With r2SCAN ΔSCF on r2SCAN+rVV10 geometries, we obtain for a surface Mo atom (bonded to 2 O and 10 Mo, and to Co of the adsorbate; 1.0 Å below the adsorbate-free surface's top heavy atom) beside reacted dicobalt hexacarbonyl tert-butylacetylene (rearranged) on Mo(110), with half a layer of O in threefold hollows (2×1) (coverage 0.55 per nm²) (remark: its lab check passed, but had no case like this; other products may be lower) a BE(Mo 3d5/2) relative to the Fermi edge with single-line experimental calibration of 228.27 eV, a Mo 3d5/2 core-level shift with respect to the substrate line of 0.37 eV, a Mo 3d5/2 initial-state shift vs. the substrate line of 0.46 eV and a screening component of the substrate-referenced molybdenum 3d5/2 binding-energy shift of -0.09 eV.
Calculations on a Mo atom (bonded to O and 4 Cl, and to Rh of the surface) of intact adsorbed MoOCl4 on bare Rh(111) (coverage 1.01 per nm²) with PBEsol ΔSCF on r2SCAN+rVV10 geometries (remark: its lab check passed, but had no case like this; its calibration, in a metal, may not carry over; at best metastable, as a reacted form is lower; less sure for a transition metal in a compound) yield a BE(Mo 3d5/2) relative to the Fermi edge with single-line experimental calibration of 229.04 eV.
Calculations on a Mo atom (in Cl3MoO; bonded to O and 3 Cl, and to O of the surface) of reacted MoOCl4 (split into Cl3MoO (on Ir and O) and Cl (on Ir)) on Ir(111) surface with a 1/4 ML (2×2) oxygen overlayer in fcc hollow sites (adsorbed at a surface density of 0.98 × 10¹⁴ per cm²) with PBEsol ΔSCF on r2SCAN+rVV10 geometries (remark: its lab check passed, but had no case like this; its calibration, in a metal, may not carry over; other products may be lower; less sure for a transition metal in a compound) yield a BE(Mo 3d5/2) relative to the Fermi edge with single-line experimental calibration of 229.77 eV.
Calculations on a Mo atom (in Cl4Mo; bonded to 4 Cl, and to 2 Ag of the surface) of the adsorbed product of the step MoCl5 → MoCl4* + Cl* on bare Ag(111) (coverage 0.87 per nm²) with r2SCAN ΔSCF on r2SCAN+rVV10 geometries (remark: its lab check passed, but had no case like this; may be in another magnetic state; its calibration, in a metal, may not carry over; the product may have lower forms; less sure for a transition metal in a compound) yield a BE(Mo 3d5/2) relative to the Fermi edge with single-line experimental calibration of 226.47 eV.